Simulation summary

At the AM05 level, the (100) surface of PtZn3 (I4/mmm) (7.6 Å film) shows a work function of 3.46 eV.
According to GAM, a Co substitutional on Rh in orthorhombic NbRhSi (Pnma) (1 of 8 replaced) has a density of states within about 0.4 eV of the Fermi level of 0.457 states/eV per atom.
According to r²SCAN+D4, rhombohedral In5Al2N3As4 (R3m) has a formation energy of -0.17 eV per atom.
According to LDA, an Ag substitutional on Cu (site 3 of 5) in tetragonal Pt7Cu5 (P4mm) (20% Ag-doped) has a density of states within about 0.4 eV of the Fermi level of 0.949 states/eV per atom.
At the HSE06 level, V4CrMn (P4/mmm) shows a density of states within about 0.4 eV of the Fermi level of 0.647 states/eV per atom.
At the PBEsol level, monoclinic Mo2V2S3Se5 (Pm) shows a density of states within about 0.4 eV of the Fermi level of 0.542 states/eV per atom.
According to PBEsol, monoclinic Cd3O2Cl2(001) (P2_1/c) (film thickness 8.9 Å) has an ionization potential of 6.50 eV.
According to r²SCAN+rVV10, tetragonal La3Cu4P4O2(101) (I4/mmm) (film thickness 11.8 Å) (remark: doubtful: it includes the strain energy of another functional's geometry) has a surface energy of 1.27 J/m².
According to r2SCAN, a P substitutional on Sb in rhombohedral Fr3K2AgSb2 (R-3m) (1 of 8 replaced) has a lattice constant a of 6.320 Å, a lattice constant c of 29.49 Å, a mean distance from the doped site to its nearest neighbour of 2.427 Å and a change in volume per atom of -1.893 %.
At the r2SCAN level, tetragonal Ta2WMn(110) (P4/mmm) (film thickness 6.6 Å) (remark: doubtful) shows a work function of 4.76 eV.
According to HSE06, a Pb substitutional on Ta in L12 TaCo3 (1 of 8 replaced) has a substitution energy of 3.04 eV.
At the PBEsol level, a neutral vacant Zn site (site 2 of 2) in rhombohedral CuZn2GaSe4 (R3m) (pure-element reservoirs, 32-atom supercell) shows a formation energy of 0.27 eV.
According to LDA, monoclinic Li3AlGa2O6(010) (Cm) (film thickness 9.2 Å) has an electron affinity of 4.39 eV.
At the r²SCAN+D3(BJ)+SOC level, hexagonal Zn3S2Te(10-10) (P6_3mc) (film thickness 10.3 Å) (remark: doubtful: it includes the strain energy of another functional's geometry) shows a surface energy of 0.72 J/m².
According to HSE06+D3(BJ), a Pb substitutional on Bi (site 3 of 3) in trigonal ScBi3Sb2Te9 (P3m1) (1 of 9 replaced) (remark: doubtful: it includes the strain energy of another functional's geometry) has a substitution energy of -0.12 eV.
According to r2SCAN, tetragonal MgCdSSe(110) (P4/mmm) (film thickness 16.3 Å) has a calculated band gap of 0.44 eV.